DFT results

According to HSE06 hybrid DFT, KOH (Cmc21) has a calculated least direct gap of 5.75 eV.
According to HSE06 hybrid DFT, 1T-LiTiS2 (P-3m1) has a calculated least direct gap of 1.77 eV and a density of 2.99 g/cm³.